First-principles data

Task: estimate the HISS result for H interstitial in amorphous In-Ga-Mg-O (In:Ga:Mg = 1:1:1) (Fermi energy at EC, chemical potential set by ½H2) (remark: a learned potential made the glass; not checked against measurements).
Answer: standard deviation over samples of the formation energy at the most stable site (charge +1) 0.29 eV and standard deviation over samples of the formation energy at the most stable site (charge -1, counting only the hydride at -1) 0.13 eV

Q: What does DD-PBE0 give for hydrogen interstitial defect in a-In-Si-O, In/Si = 5/1 (Fermi energy at EC, chemical potential set by ½H2) (remark: a learned potential made the glass; not checked against measurements)?
A: The standard deviation over samples of the formation energy at the most stable site (charge +1) is 0.16 eV and the standard deviation over samples of the formation energy at the most stable site (charge -1, counting only the hydride at -1) is 0.34 eV.